Computed values

According to r2SCAN+rVV10 shifted to the HSE06 gap, Cs2LiScAs2 (Ibam) has a theoretical E_onset − Eg of 0.52 eV, a threshold energy for direct absorption of 10 per micrometer of 2.74 eV, a direct optical absorption coefficient α at λ = 589 nm of 0.39 per μm and a limiting efficiency of a 0.5-micrometre-thick solar cell based on the direct absorption spectrum of 15.0 %.
According to r2SCAN shifted to the HSE06 gap, CaYAgSe3 (Cmcm) has a theoretical E_onset − Eg of 0.38 eV, a threshold energy for direct absorption of 10 per micrometer of 3.30 eV, a direct optical absorption coefficient α at λ = 589 nm of 0.00 per μm and a limiting efficiency of a 0.5-micrometre-thick solar cell based on the direct absorption spectrum of 10.4 %.
According to r2SCAN shifted to the HSE06 gap, K2CeNpN4 (P2/m) has a theoretical E_onset − Eg of 0.25 eV, a threshold energy for direct absorption of 10 per micrometer of 3.08 eV, a direct optical absorption coefficient α at λ = 589 nm of 0.00 per μm and a limiting efficiency of a 0.5-micrometre-thick solar cell based on the direct absorption spectrum of 11.0 %.
According to r2SCAN+rVV10 shifted to the HSE06 gap, Ba2PdBr6 (P2_1/c) has a theoretical E_onset − Eg of 0.05 eV, a threshold energy for direct absorption of 10 per micrometer of 2.42 eV, a direct optical absorption coefficient α at λ = 589 nm of 0.00 per μm and a limiting efficiency of a 0.5-micrometre-thick solar cell based on the direct absorption spectrum of 9.0 %.
At the r2SCAN+rVV10 shifted to the HSE06 gap level, KAgZrSe3 (Cmcm) shows a theoretical E_onset − Eg of 0.07 eV, a threshold energy for direct absorption of 10 per micrometer of 2.16 eV, a direct optical absorption coefficient α at λ = 589 nm of 8.1 per μm and a limiting efficiency of a 0.5-micrometre-thick solar cell based on the direct absorption spectrum of 30.7 %.
According to r2SCAN shifted to the HSE06 gap + spin-orbit coupling, LiAgHgI4 (I-4) has a theoretical E_onset − Eg of 0.02 eV, a threshold energy for direct absorption of 10 per micrometer of 3.06 eV, a direct optical absorption coefficient α at λ = 589 nm of 0.00 per μm and a limiting efficiency of a 0.5-micrometre-thick solar cell based on the direct absorption spectrum of 13.8 %.
At the r2SCAN+U shifted to the HSE06 gap level, orthorhombic tungsten(IV) oxide (Pnma) shows a theoretical E_onset − Eg of 0.33 eV, a threshold energy for direct absorption of 10 per micrometer of 2.23 eV, a direct optical absorption coefficient α at λ = 589 nm of 5.0 per μm and a limiting efficiency of a 0.5-micrometre-thick solar cell based on the direct absorption spectrum of 20.8 %.
According to r2SCAN shifted to the HSE06 gap, Ag3In(AsO4)2 (C2/m) has a theoretical E_onset − Eg of 0.96 eV, a threshold energy for direct absorption of 10 per micrometer of 4.58 eV, a direct optical absorption coefficient α at λ = 589 nm of 0.00 per μm and a limiting efficiency of a 0.5-micrometre-thick solar cell based on the direct absorption spectrum of 6.3 %.
According to r2SCAN shifted to the HSE06 gap, SrMg2TcN4 (Pmn21) has a theoretical E_onset − Eg of 0.02 eV, a threshold energy for direct absorption of 10 per micrometer of 1.51 eV, a direct optical absorption coefficient α at λ = 589 nm of 14 per μm and a limiting efficiency of a 0.5-micrometre-thick solar cell based on the direct absorption spectrum of 30.9 %.
According to r2SCAN+U shifted to the HSE06 gap, CsCr2ThO8 (P-1) has a theoretical E_onset − Eg of 0.16 eV, a threshold energy for direct absorption of 10 per micrometer of 2.23 eV, a direct optical absorption coefficient α at λ = 589 nm of 0.49 per μm and a limiting efficiency of a 0.5-micrometre-thick solar cell based on the direct absorption spectrum of 12.3 %.
According to r2SCAN shifted to the HSE06 gap, TlEr2Cu3S5 (Cmcm) (remark: 4f levels left out) has a theoretical E_onset − Eg of 0.39 eV, a threshold energy for direct absorption of 10 per micrometer of 3.11 eV, a direct optical absorption coefficient α at λ = 589 nm of 0.00 per μm and a limiting efficiency of a 0.5-micrometre-thick solar cell based on the direct absorption spectrum of 7.3 %.
According to r2SCAN+rVV10 shifted to the HSE06 gap, PaHI6 (C2/m) has a theoretical E_onset − Eg of 0.30 eV, a threshold energy for direct absorption of 10 per micrometer of 2.96 eV, a direct optical absorption coefficient α at λ = 589 nm of 0.00 per μm and a limiting efficiency of a 0.5-micrometre-thick solar cell based on the direct absorption spectrum of 11.4 %.
At the r2SCAN shifted to the HSE06 gap level, Na2PuGeS4 (P2/m) shows a theoretical E_onset − Eg of 0.11 eV, a threshold energy for direct absorption of 10 per micrometer of 1.27 eV, a direct optical absorption coefficient α at λ = 589 nm of 5.8 per μm and a limiting efficiency of a 0.5-micrometre-thick solar cell based on the direct absorption spectrum of 27.4 %.
At the r2SCAN+rVV10 shifted to the HSE06 gap level, Sr6PtP2N (P2_1/c) shows a theoretical E_onset − Eg of 0.12 eV, a threshold energy for direct absorption of 10 per micrometer of 0.98 eV, a direct optical absorption coefficient α at λ = 589 nm of 19 per μm and a limiting efficiency of a 0.5-micrometre-thick solar cell based on the direct absorption spectrum of 6.8 %.
At the r2SCAN+rVV10 shifted to the HSE06 gap level, K2TcI6 (potassium hexaiodotechnetate) (P2_1/c) shows a theoretical E_onset − Eg of 0.04 eV, a threshold energy for direct absorption of 10 per micrometer of 2.29 eV, a direct optical absorption coefficient α at λ = 589 nm of 2.2 per μm and a limiting efficiency of a 0.5-micrometre-thick solar cell based on the direct absorption spectrum of 20.9 %.
According to r2SCAN+rVV10 shifted to the HSE06 gap, ZnMnTe2 (R3m) has a theoretical E_onset − Eg of 0.14 eV, a threshold energy for direct absorption of 10 per micrometer of 3.05 eV, a direct optical absorption coefficient α at λ = 589 nm of 0.00 per μm and a limiting efficiency of a 0.5-micrometre-thick solar cell based on the direct absorption spectrum of 13.0 %.